Calculations on cubic PdSe2 with DFT-r2SCAN yield a formation energy of -0.3 eV atom⁻¹.
Calculations on the (100) face of In5Co2Hf4 [P2/m] with DFT-r2SCAN yield a γ_surf of 1.3 J/m².
Calculations on Al2InAs3 [Cc] with DFT-HSE06 yield a theoretical Eg (direct) of 2.06 eV and a theoretical band gap in the presence of spin-orbit coupling of 1.95 eV.
With DFT-r2SCAN, we obtain for the (0001) face of Ga2Co15Sm2 [R-3m] an O adsorption energy (r2SCAN) of -2.075 eV.